Computed values

Crystal & Functional & Remark & Result \\
\hline
CuInS$_2$ (110) (I$\bar{4}$2d)/GaP (110) (F$\bar{4}$3m) interface & r²SCAN+rVV10 & - & ΔE$_v$ (CuInS$_2$ relative to GaP) 0.31 eV \\
SiC (111)B (F$\bar{4}$3m)/MoTe$_2$ (0001) (P6$_3$/mmc) interface & r²SCAN+rVV10 with HSE06 band edges & - & ΔE$_v$ (SiC relative to MoTe$_2$) -0.06 eV; ΔE$_c$ (SiC relative to MoTe$_2$) 0.96 eV \\
Ga$_2$AsP (100) (P$\bar{4}$m2) [zincblende (110)]/ZnGeAs$_2$ (110) (I$\bar{4}$2d) interface & r²SCAN+rVV10 with HSE06 band edges & not checked against measurements & ΔE$_v$ (Ga$_2$AsP relative to ZnGeAs$_2$) -0.28 eV; ΔE$_c$ (Ga$_2$AsP relative to ZnGeAs$_2$) 0.46 eV \\
CuBS$_2$ (103) (I$\bar{4}$2d)/BaAgSb (0001) (P6$_3$/mmc) interface & r²SCAN+rVV10 with HSE06 band edges & - & ΔE$_v$ (CuBS$_2$ relative to BaAgSb) -2.09 eV; ΔE$_c$ (CuBS$_2$ relative to BaAgSb) 0.30 eV \\